Computed values

Within optB88-vdW//rev-vdW-DF2, the reaction Rh(C2H4)2(Cp)* → Rh(cyclo[CCHCHCHCH])(C2H4)2* + H* on Rh(211) precovered with 7.3 CO per nm² (1.78 nm² cell) (remark: the same calculation in rev-vdW-DF2 missed its lab check on clean surfaces' barriers; an adsorbate's ring lies on the surface, and has nearly left its metal; an adsorbed state may be short-lived) is found to have an activation barrier from the adsorbed reactant of 0.57 eV.
the reaction Ir(cod)(Cp)* → Ir(cyclo[CCH2CH2CHCHCH2CH2CH])(Cp)* + H* on Ir(111) precovered with 5.6 CO per nm² (1.61 nm² cell, cod: 1,5-cyclooctadiene) was studied in rev-vdW-DF2 (remark: this method missed its lab check on clean surfaces' barriers), where its activation barrier from the adsorbed reactant equals 0.78 eV and its energy of the transition state less that on the clean surface, both relative to the gas equals 0.51 eV.
the reaction Ru(EtCp)(dmpd)* → Ru(dmpd)* + (EtCp)* on Ru(10-15) precovered with 1.2 (EtCp) per nm² (1.69 nm² cell, dmpd: 2,4-dimethylpentadienyl) was studied in RPBE//rev-vdW-DF2 (remark: the barrier may be far too high, as the path may not begin at the reactant's lowest pose; the saddle is mainly another motion than the bond's breaking), where its activation barrier from the adsorbed reactant equals 1.92 eV and its energy of the transition state relative to the gas-phase reactant equals 1.21 eV.